First-principles data

[dielectric-dependent r2SCAN hybrid on r2SCAN geometries] ZnO in P63mc, Hg on Zn's site at the threading edge (a-type) dislocation, Burgers vector 1/3⟨11-20⟩, line along [0001], glide plane (1-100), core structure: 8 ring, one defect per 10.4 Å of line (remark: the same calculation in r2SCAN missed its lab check in Si): E_b to the dislocation (q = 0, E_b > 0 attractive) = 0.98 eV
[r2SCAN meta-GGA] C in Fd-3m, C vacancy at the 30° Shockley partial, Burgers vector 1/6⟨112⟩, line along ⟨110⟩, glide plane (111), core structure: glide set, with its core atoms paired along the line, one defect per 10.1 Å of line (remark: this method missed its lab check in Si): E_b to the dislocation (q = -1, E_b > 0 attractive) = 2.23 eV, E_b to the dislocation (q = +1, E_b > 0 attractive) = 2.41 eV, E_b to the dislocation (q = 0, E_b > 0 attractive) = 2.40 eV, E_b to the dislocation (q = -2, E_b > 0 attractive) = 2.91 eV
[r2SCAN meta-GGA] GaP in F-43m, interstitial Ni at the core of the 90° Shockley partial dislocation with P core atoms, Burgers vector 1/6⟨112⟩, line along ⟨110⟩, glide plane (111), core structure: glide set, with the double-period reconstruction, one defect per 15.4 Å of line (remark: this method missed its lab check in Si; includes the potential of a charged line, which depends on the cell): E_b to the dislocation (E_b > 0 attractive), E_F − E_VBM = 0.45 eV = 0.81 eV, E_b to the dislocation (E_b > 0 attractive), E_F − E_VBM = 1.15 eV = 1.90 eV
[r2SCAN meta-GGA] BAs in F-43m, B-site P in the core of the 90° B-core Shockley partial, Burgers vector 1/6⟨112⟩, line along ⟨110⟩, glide plane (111), core structure: glide set, with the double-period reconstruction, one defect per 13.5 Å of line (remark: this method missed its lab check in Si; the clean dislocation would itself be charged; includes the potential of a charged line, which depends on the cell): E_b to the dislocation (q = +2, E_b > 0 attractive) = 2.39 eV
[r2SCAN meta-GGA] GaAs in F-43m, substitutional As on the Ga site at the Ga core of the undissociated 60° dislocation, Burgers vector 1/2⟨110⟩, line along ⟨110⟩, glide plane (111), core structure: glide set, with a 5/7 ring and a single period, one defect per 16.0 Å of line (remark: this method missed its lab check in Si): E_b to the dislocation (E_b > 0 attractive), E_F − E_VBM = 0.16 eV = 1.94 eV, E_b to the dislocation (E_b > 0 attractive), E_F − E_VBM = 0.72 eV = 2.44 eV
[HSE06 on r2SCAN geometries] Si in Fd-3m, gold interstitial at the 90° Shockley partial, Burgers vector 1/6⟨112⟩, line along ⟨110⟩, glide plane (111), core structure: glide set, with the double-period reconstruction, one defect per 15.4 Å of line (remark: the same calculation in r2SCAN missed its lab check): E_b to the dislocation (E_b > 0 attractive), E_F − E_VBM = 0.09 eV = 1.45 eV, E_b to the dislocation (E_b > 0 attractive), E_F − E_VBM = 0.97 eV = 1.70 eV
[dielectric-dependent r2SCAN hybrid on r2SCAN geometries] GaN in P63mc, Cd_Ga at a c-type screw threading dislocation, [0001] Burgers vector, [0001] line, energetically preferred core among those found, defect–defect distance along the line 10.4 Å (remark: the same calculation in r2SCAN missed its lab check in Si): segregation energy from the bulk (charge state -1) to the dislocation core (charge state 0), Fermi level at mid-gap, sign chosen so that positive means attraction = 1.41 eV
[r2SCAN on PBEsol geometries] W in Im-3m, Hf_W at the 1/2⟨111⟩ edge dislocation, b = 1/2⟨111⟩, line direction ⟨112⟩, slip plane (110), defect spacing of 7.7 Å along the line (remark: this method missed its lab check): E_b to the dislocation, positive if attractive = 1.15 eV